Calculated properties

gaseous C9H27B3N6 (SMILES CN(C)B1N(C)B(N(C)C)N(C)B(N(C)C)N1C), derived from the crystal (space group P-1, 2 formula units per primitive cell) by rev-vdW-DF2 → lowest harmonic wavenumber 50 cm-1
hexagonal La2O3 (P-3m1, #164), N at the O position (NO), charge +4, at a 4-fold site of O, C1 but nearly Cs symmetry, local vibrational mode: the highest of 3 by r2SCAN → share of the mode's kinetic energy (on the defect's N) 0.58, share of the mode's kinetic energy (on an O 1.36 Å from the defect's N) 0.26, share of the mode's kinetic energy (on an O 1.37 Å from the defect's N) 0.16, angle of the motion from the c axis (for the defect's N) 22 degrees
non-polar orthorhombic (Pbcn) HfO2 with Ca on 3.12% of the cation sites, compensating vacancies on 1.56% of the O sites and uncompensated vacancies on 3.12% of the O sites, stress-free, one quasi-random Hf31CaO61 cell by r2SCAN (remark: not checked against measurements) → shortest edge of the pseudocubic cell 4.916 Å, middle edge of the pseudocubic cell 5.219 Å, longest edge of the pseudocubic cell 5.713 Å
Ru (P6_3/mmc, #194), ordered Mn-for-Ru substitution (1 per 16 Ru sites), P-6m2 Ru15Mn cell, zero net charge, [0001] tensile loading, transverse and shear stresses relaxed by r2SCAN → magnetic moment (per 16-atom cell, at 10% tensile strain) 0.69 μB, magnetic moment (per 16-atom cell, at 11.2% tensile strain) 0.53 μB, magnetic moment (per 16-atom cell, at 12.5% tensile strain) 0.25 μB, magnetic moment (per 16-atom cell, at 15% tensile strain) -0.37 μB, magnetic moment (per 16-atom cell, at 17.5% tensile strain) -1.38 μB
Ni3Si (Pm-3m, #221), Pd at the Si position (PdSi) by RPBE on r2SCAN geometries (remark: not checked against measurements) → solution energy (against bulk Pd and bulk Si) 2.74 eV
a-In–Ga–Zn–O with cation ratio In:Ga:Zn = 1:3:2, O atom (neighbours Ga at 1.84 Å (which has 4 O), Zn at 1.90 Å (3 O), Zn at 2.13 Å (4 O), In at 2.37 Å (6 O); 3.01 Å from the defect) at an O vacancy (charge +2; the missing O was bonded to 1 In, 1 Ga and 1 Zn; nearest metals Zn at 2.4 Å, In at 2.9 Å, Ga at 3.2 Å, Ga at 3.3 Å and Ga at 3.4 Å), smeared by 1 eV, energy axis anchored to the peak position measured for ZnO by r2SCAN with half a core hole (remark: such values missed their lab check; a learned potential made the glass) → onset of the O K-edge absorption (where the cross-section reaches 0.25 Mb) 532.43 eV, centroid of the O K-edge absorption (over 528 to 548 eV) 538.74 eV, peak energy of the O K-edge absorption (1st of 2 peaks) 536.5 eV, peak energy of the O K-edge absorption (2nd of 2 peaks) 544.6 eV
rearranged model of OH-containing a-Ta2O5 with HCl adsorbed at an areal density of 4.7 nm⁻², lateral cell area of 1.27 nm² by r2SCAN+rVV10 (remark: a rebuilt layer, which a real surface needn't reach; one patch of a glass that a learned potential made; the starting surface has a lower form) → mean Bader charge before the modification (surface O bonded to 1 H of the added atoms) -1.19 e, mean Bader charge after the modification (surface O bonded to 1 H of the added atoms) -1.24 e, mean length of the intact back bonds to Ta before the modification (surface O bonded to 1 H of the added atoms) 1.922 Å, mean length of the intact back bonds to Ta after the modification (surface O bonded to 1 H of the added atoms) 2.054 Å
gaseous ZrF2(OH)2, name: difluorodihydroxozirconium by binary-encounter-Bethe (BEB) theory on G0W0 levels//ωB97X-D3(BJ) (remark: not checked against measurements) → total electron-impact ionization cross section at 15 eV 0.542 Å², total electron-impact ionization cross section at 20 eV 2.51 Å², total electron-impact ionization cross section at 30 eV 5.58 Å², total electron-impact ionization cross section at 50 eV 8.73 Å², total electron-impact ionization cross section at 70 eV 9.99 Å², total electron-impact ionization cross section at 100 eV 10.4 Å²
bare Ag(111) surface, surface Ag atom (bonded to 9 Ag, and to N of the adsorbate; level with the adsorbate-free surface's top heavy atom; one of 2 alike) beside the adsorbed product of the step N2H4 → NHNH2* + H* (N2H4 dissociates at a bond to H), surface concentration Γ = 0.87 nm⁻² by r2SCAN+rVV10 (remark: the product may have lower forms) → shortest bond length Ag-Ag 2.81 Å, longest bond length Ag-Ag 3.09 Å, bond length Ag-N (to the adsorbate) 2.33 Å
clean β-Si3N4(10-10) surface, etch step HCl(g) → Cl (on 1 Si) + H (on 1 N) (HCl splitting its H-Cl bond, starting over Si and N), periodic slab with a lateral area of 1.32 nm² by r2SCAN+rVV10 → zero-point correction to the reaction energy (from the separated reactants to the product) 0.16 eV
threefold-coordinated Si atom (C_3≡Si•) near the interface of SiO2 on polar 4H-SiC faces, 0.8 Å into the 4H-SiC from interface 1, the Si face, (0001), of 4H-SiC against SiO2, total charge 0, reaction: Si• + H2 → Si-H + H by HISS (remark: one path at one site in one model; the same calculation in HSE06 missed its lab check) → reaction energy from separated reactants to separated products 0.81 eV
anatase TiO2 with 1 In for Ti and 1 Sb for Ti in 16 formula units, lowest arrangement found, stress-free, space group P1, the ideal anatase cell's axes a ≤ b, single domain at 0 K and fixed strain by r2SCAN+rVV10 with PBEsol's Born charges and ε∞ (remark: this method missed its lab check; functionals disagree on whether it's polar; the cell is polar, so this may be a frozen ferroelectric's response) → lowest principal static permittivity 24.3, middle principal static permittivity 55.2, highest principal static permittivity 81.4
monoclinic HfO2 (P21/c), Sc on Hf's site next to W on Hf's site, charge -1, spin 1, about C1 symmetry, nucleus: Sc with 7 O at 2.07 to 2.35 Å, part of the defect, 3.25 Å from the atom with the most spin by r2SCAN on HSE06 geometries → net spin on the atom (in its Voronoi cell) 0.004 electrons
a-SiO2 with 4.1 F atoms/nm², etch step (*O)3SiF + ClF3(g) → (*O)2SiF2 + *OClF2 (ClF3 breaking the Si-O back bond), cleavage of the 1.64 Å bond of the Si initially coordinated by F at 1.56 Å and O at 1.61, 1.62 and 1.64 Å, cell area 1.45 nm² by transition-state theory on r2SCAN+rVV10 (remark: this method missed its lab check on barriers; a lower path may exist; one patch of a glass that a learned potential made; one site of one small amorphous model; the surface is metastable, as it has a lower form) → log10 of the rate of crossing the barrier in s⁻¹ (from the gas at 1 Torr, per free site, 25 °C) -5.2, log10 of the rate of crossing the barrier in s⁻¹ (from the gas at 1 Torr, per free site, 250 °C) -2.8, log10 of the rate of crossing the barrier in s⁻¹ (from the gas at 1 Torr, per free site, 600 °C) -1.3, log10 of the rate constant of crossing the barrier in s⁻¹ (from the adsorbed state, 25 °C) -2.3, log10 of the rate constant of crossing the barrier in s⁻¹ (from the adsorbed state, 250 °C) 3.6, log10 of the rate constant of crossing the barrier in s⁻¹ (from the adsorbed state, 600 °C) 6.8
a-In–Ga–Zn–O with cation ratio In:Ga:Zn = 1:3:6, Zn atom (bonded to 4 O; 3.47 Å from the defect) at interstitial H (charge -1; as a hydroxyl; nearest metals Ga at 2.5 Å, Zn at 2.7 Å, Ga at 2.8 Å, Zn at 2.9 Å and In at 2.9 Å) by r2SCAN (remark: not checked against measurements; a learned potential made the glass; metals trap two of the electrons, and in HSE06 such forms are almost never as stable as charge +1; includes a lasting rearrangement of the glass; without the cell's charged background, about 0.2 eV higher per unit of positive charge; with the core hole its sign may differ) → initial-state Zn 1s binding-energy shift (relative to its element's mean in the defect-free film) 0.18 eV, initial-state Zn 1s binding-energy shift (relative to the same atom without the defect) -0.08 eV
substrate-free HfO2 film 6 cation layers thick, cut parallel to the (-111) plane of the monoclinic P21/c crystal, with 2 H2O taken up on each face, doped with 1 Ti for Hf per 44 Å² cell, dopants in the outermost cation layer by PBEsol on r2SCAN+rVV10 geometries (remark: the same calculation in r2SCAN+rVV10 missed its lab check) → segregation energy from the film's middle (negative if favorable) -0.133 eV per Ti